Computed values

Pb2Ge5Si5 [#156], neutral vacant Ge site (site 5 of 5), 36-atom cell; DFT-PBEsol; density of electronic states g(E) within roughly 0.4 eV on either side of the Fermi level 0.206 states/eV per atom
omega-tungsten diboride; revTPSS; density of electronic states g(E) within roughly 0.4 eV on either side of the Fermi level 0.276 states/eV per atom
ZrNb2CN2 [#12], Sc-for-Zr substitution, 1 in 5; DFT-r2SCAN; density of electronic states g(E) within roughly 0.4 eV on either side of the Fermi level 0.346 states/eV per atom
NiAs-type CrSb [P63/mmc], (11-20) surface, 6.0 Å film; DFT-PBE; density of electronic states g(E) within roughly 0.4 eV on either side of the Fermi level 0.664 states/eV per atom; spin polarization P close to the Fermi level 26.65 %; largest on-site spin moment 3.294 μB
Be4NiSi [F-43m]; RPBE (remark: doubtful); density of electronic states g(E) within roughly 0.4 eV on either side of the Fermi level 0.250 states/eV per atom
L12 Fe3Pt [Pm-3m], Co substituting for Fe, 8.33% Co; DFT-PBE; density of electronic states g(E) within roughly 0.4 eV on either side of the Fermi level 1.044 states/eV per atom; spin polarization P close to the Fermi level -52.61 %; total magnetization of the cell 33.28 μB; largest on-site spin moment 2.763 μB
Na6ZnSn2 [#12], Sb-for-Sn substitution, 12.5% Sb; vdW-DF-C09; density of electronic states g(E) within roughly 0.4 eV on either side of the Fermi level 0.170 states/eV per atom
1T-titanium disulphide, Ta-for-Ti substitution, 1 in 9; rev-vdW-DF2 (remark: doubtful); density of electronic states g(E) within roughly 0.4 eV on either side of the Fermi level 0.262 states/eV per atom
RuCuAl4 [#97], neutral vacant Ru site, 24-atom cell; DFT-PBEsol; density of electronic states g(E) within roughly 0.4 eV on either side of the Fermi level 0.440 states/eV per atom
BaPd2P2 [#69], Se-for-P substitution (4-fold site), 1 in 12; DFT-PBEsol; density of electronic states g(E) within roughly 0.4 eV on either side of the Fermi level 0.367 states/eV per atom
WRuO4 [#65], P-for-O substitution (next to 2 Ru and 1 W), 6.25% P; DFT-r2SCAN; density of electronic states g(E) within roughly 0.4 eV on either side of the Fermi level 0.322 states/eV per atom
carborundum [#194]; DFT-PBE (remark: doubtful); density of electronic states g(E) within roughly 0.4 eV on either side of the Fermi level 0.092 states/eV per atom
HfZrTiN3 [#156]; DFT-r2SCAN; density of electronic states g(E) within roughly 0.4 eV on either side of the Fermi level 0.343 states/eV per atom
HfZr [#166]; DFT-PBE; density of electronic states g(E) within roughly 0.4 eV on either side of the Fermi level 1.371 states/eV per atom
titanium(III) nitride [#194], neutral vacant Ti site, 48-atom cell; DFT-PBEsol; density of electronic states g(E) within roughly 0.4 eV on either side of the Fermi level 0.357 states/eV per atom
CoNiSi4 [#166]; DFT (LDA); density of electronic states g(E) within roughly 0.4 eV on either side of the Fermi level 0.192 states/eV per atom